According to PBEsol on HSE06 geometries, antisite gallium on the nitrogen sublattice in hexagonal GaN (net charge +2, S = 1 spin state, roughly trigonal (C_3v)) has a N↑ − N↓ summed over all Ga atoms of 1.27 electrons and a N↑ − N↓ summed over all N atoms of 0.73 electrons. According to PBEsol on HSE06 geometries, the gallium self-interstitial in InGaZnO4 (P2/m) (row-ordered Ga/Zn, charge state +2, S = 1/2, approximate Cs symmetry) (remark: this charge is never the stable one) has a N↑ − N↓ summed over all Ga atoms of 0.14 electrons, a N↑ − N↓ summed over all In atoms of 0.18 electrons, a N↑ − N↓ summed over all O atoms of 0.63 electrons and a N↑ − N↓ summed over all Zn atoms of 0.05 electrons. According to PBEsol on HSE06 geometries, Si on Ga's site next to a vacancy of Ga in beta-Ga2O3 (C2/m) (charge -1, spin 1/2, on the Ga site with 4 O at a mean 1.84 Å and the Ga site with 4 O at a mean 1.84 Å, about Cs symmetry) (remark: this charge is never the stable one) has a N↑ − N↓ summed over all Ga atoms of -0.01 electrons, a N↑ − N↓ summed over all O atoms of 1.01 electrons and a N↑ − N↓ summed over all Si atoms of 0.00 electrons. At the PBEsol on HSE06 geometries level, a phosphorus vacancy in zinc blende GaP (F-43m) (defect charge -2, electron spin 1/2, point symmetry ~C2) (remark: this charge is never the stable one) shows a N↑ − N↓ summed over all Ga atoms of 0.59 electrons and a N↑ − N↓ summed over all P atoms of 0.41 electrons.